{"compound": "ScTiP2", "space_group": "No. 123", "method": "r2SCAN", "density [g/cm³]": 3.770, "mean distance to the nearest neighbour [Å]": 2.561, "lattice constant a [Å]": 3.648, "lattice constant c [Å]": 5.121, "mean distance from the Ti site to its 6 nearest neighbours [Å]": 2.573}
{"compound": "antiperovskite Ba3SnO", "space_group": "Pm-3m", "system": "-3% uniaxial strain along [001]", "method": "r2SCAN", "density [g/cm³]": 5.649, "mean distance to the nearest neighbour [Å]": 2.926, "shortest distance from Ba to its first shell of neighbours [Å]": 2.650, "longest distance from Ba to its first shell of neighbours [Å]": 2.753, "mean transverse strain [%]": 0.754}
{"compound": "1T-tantalum disulfide", "method": "r2SCAN+D3(BJ)", "density [g/cm³]": 7.021, "mean distance to the nearest neighbour [Å]": 2.465, "lattice constant a [Å]": 3.364, "lattice constant c [Å]": 5.915, "mean distance from the Ta site to its 6 nearest neighbours [Å]": 2.465, "expt.": "density = 7.1 g/cm³ (1s, pycnometry), a = 3.369, c = 5.894 Å (1T, X-ray powder diffraction)"}
{"compound": "MgGe2O5", "space_group": "Cmcm", "method": "HSE06", "density [g/cm³]": 4.919, "mean distance to the nearest neighbour [Å]": 1.853, "lattice constant a [Å]": 3.585, "lattice constant b [Å]": 9.686, "lattice constant c [Å]": 9.704, "mean distance from the Ge site to its 6 nearest neighbours [Å]": 1.916}
{"compound": "Pt5Si", "space_group": "No. 189", "method": "PBEsol", "density [g/cm³]": 18.94, "mean distance to the nearest neighbour [Å]": 2.731, "lattice constant a [Å]": 4.749, "lattice constant c [Å]": 4.506, "mean distance from the Pt site to its 12 nearest neighbours [Å]": 2.748}
{"compound": "W2CoPtSi2", "space_group": "R-3m", "method": "r2SCAN", "density [g/cm³]": 11.67, "mean distance to the nearest neighbour [Å]": 2.438, "lattice constant a [Å]": 4.220, "lattice constant c [Å]": 18.75, "mean distance from the Pt site to its 8 nearest neighbours [Å]": 2.530}
{"compound": "AgAu5Ga2Bi2", "space_group": "No. 156", "method": "PBEsol", "density [g/cm³]": 12.41, "mean distance to the nearest neighbour [Å]": 2.710, "lattice constant a [Å]": 4.440, "lattice constant c [Å]": 12.93, "mean distance from the Ag site to its 7 nearest neighbours [Å]": 2.855}
{"compound": "ordered Zr0.5Hf0.5WC2", "space_group": "No. 12", "method": "r2SCAN", "density [g/cm³]": 12.50, "mean distance to the nearest neighbour [Å]": 2.218, "lattice constant a [Å]": 10.57, "lattice constant b [Å]": 3.176, "lattice constant c [Å]": 5.506, "β of the conventional cell [°]": 100.0}
{"compound": "Al10N8AsP", "space_group": "C222", "method": "r2SCAN", "density [g/cm³]": 3.342, "mean distance to the nearest neighbour [Å]": 1.960, "lattice constant a [Å]": 4.602, "lattice constant b [Å]": 22.89, "lattice constant c [Å]": 4.602, "mean distance from the Al site to its first shell of neighbours [Å]": 1.923}
{"compound": "Rh5Pt3", "space_group": "No. 119", "method": "r2SCAN", "density [g/cm³]": 15.91, "mean distance to the nearest neighbour [Å]": 2.707, "lattice constant a [Å]": 3.855, "lattice constant c [Å]": 15.45, "mean distance from the Rh site to its 12 nearest neighbours [Å]": 2.725}
{"compound": "K2PbZn2S4", "space_group": "No. 12", "method": "HSE06", "density [g/cm³]": 3.943, "mean distance to the nearest neighbour [Å]": 2.612, "lattice constant a [Å]": 15.75, "lattice constant b [Å]": 4.016, "lattice constant c [Å]": 7.827, "β of the conventional cell [°]": 112.2}
{"compound": "VAu7", "space_group": "No. 139", "method": "PBEsol", "density [g/cm³]": 17.80, "mean distance to the nearest neighbour [Å]": 2.832, "lattice constant a [Å]": 4.090, "lattice constant c [Å]": 15.94, "mean distance from the Au site to its 12 nearest neighbours [Å]": 2.872}
{"compound": "Sc2CrCu9", "space_group": "No. 123", "method": "PBEsol", "density [g/cm³]": 7.355, "mean distance to the nearest neighbour [Å]": 2.631, "lattice constant a [Å]": 3.787, "lattice constant c [Å]": 11.24, "mean distance from the Cu site to its 12 nearest neighbours [Å]": 2.669}
{"compound": "PbSnCdSe3", "space_group": "P21/m", "method": "HSE06", "density [g/cm³]": 6.095, "mean distance to the nearest neighbour [Å]": 2.720, "lattice constant a [Å]": 8.908, "lattice constant b [Å]": 4.237, "lattice constant c [Å]": 9.772, "β of the conventional cell [°]": 93.90}
{"compound": "Rh4NiPtAl6", "space_group": "No. 12", "method": "r2SCAN", "density [g/cm³]": 8.648, "mean distance to the nearest neighbour [Å]": 2.568, "lattice constant a [Å]": 8.546, "lattice constant b [Å]": 5.833, "lattice constant c [Å]": 6.919, "β of the conventional cell [°]": 112.9}
{"compound": "TiNb6Ge", "space_group": "No. 38", "method": "r2SCAN", "density [g/cm³]": 8.033, "mean distance to the nearest neighbour [Å]": 2.821, "lattice constant a [Å]": 3.398, "lattice constant b [Å]": 9.059, "lattice constant c [Å]": 9.106, "mean distance from the Ge site to its 14 nearest neighbours [Å]": 3.016}
{"compound": "AlSr2NbO6", "space_group": "I4/mmm", "system": "P4/mmm order with 100% unlike pairs", "method": "r2SCAN", "density [g/cm³]": 5.497, "mean distance to the nearest neighbour [Å]": 2.087, "lattice constant a [Å]": 5.508, "lattice constant c [Å]": 7.789}
{"compound": "Ti6CoPt", "space_group": "No. 139", "method": "PBEsol", "density [g/cm³]": 7.409, "mean distance to the nearest neighbour [Å]": 2.670, "lattice constant a [Å]": 4.305, "lattice constant c [Å]": 13.09, "mean distance from the Pt site to its 12 nearest neighbours [Å]": 2.774}
{"compound": "C18H8N4S2", "space_group": "No. 12", "method": "r2SCAN+D3(BJ)", "density [g/cm³]": 1.698, "mean distance to the nearest neighbour [Å]": 1.244, "lattice constant a [Å]": 9.199, "lattice constant b [Å]": 16.93, "lattice constant c [Å]": 4.327, "β of the conventional cell [°]": 91.64}
{"compound": "LiZrCoSi", "space_group": "P4/nmm", "method": "r2SCAN", "density [g/cm³]": 5.665, "mean distance to the nearest neighbour [Å]": 2.576}
{"compound": "UPd2Pb2", "space_group": "No. 139", "method": "PBEsol", "density [g/cm³]": 12.68, "mean distance to the nearest neighbour [Å]": 2.816, "lattice constant a [Å]": 4.396, "lattice constant c [Å]": 11.73, "mean distance from the Pb site to its 5 nearest neighbours [Å]": 2.702}
{"compound": "Cd3Ge5Se2Te6", "space_group": "Cm", "method": "PBEsol", "density [g/cm³]": 6.664, "mean distance to the nearest neighbour [Å]": 2.830, "lattice constant a [Å]": 7.272, "lattice constant b [Å]": 4.156, "lattice constant c [Å]": 26.88, "β of the conventional cell [°]": 94.93}
{"compound": "Hf2Ni3Cu3", "space_group": "No. 155", "method": "r2SCAN", "density [g/cm³]": 11.25, "mean distance to the nearest neighbour [Å]": 2.461, "lattice constant a [Å]": 7.034, "lattice constant c [Å]": 7.477, "mean distance from the Hf site to its 12 nearest neighbours [Å]": 2.684}
{"compound": "Sc3GaSe3S3", "space_group": "No. 146", "method": "HSE06", "density [g/cm³]": 4.062, "mean distance to the nearest neighbour [Å]": 2.555, "lattice constant a [Å]": 6.538, "lattice constant c [Å]": 17.81, "mean distance from the Ga site to its 6 nearest neighbours [Å]": 2.568}